Simulation summary

[DFT (r2SCAN)] O vacancy near the amorphous HfO2/amorphous InGa3Zn2O8 interface, interface 1, depth 0.7 Å into a-InGa3Zn2O8, CN(Ga) = 1, CN(Hf) = 1, CN(Zn) = 1 (remark: one site in one model; one charge is only metastable; a nearby site is lower; a lower state of another sort isn't counted; includes a wider rearrangement of the stack; not converged with the cell's size; a lower structure may be missing; the same calculation in HSE06 missed its lab check): E(+2/+1) − E_V, with E_V of amorphous InGa3Zn2O8 = 2.78 eV
[TASK] an O vacancy with added 2 H near the interface of amorphous Al2O3 on amorphous InGa3Zn2O8, 1.1 Å into the amorphous InGa3Zn2O8 from interface 1 (remark: one site in one model; the passivant doesn't stay bonded at the defect; includes a wider rearrangement of the stack; the same calculation in HSE06 missed its lab check): E(+4/+2) − E_V, with E_V of amorphous InGa3Zn2O8 = 1.64 eV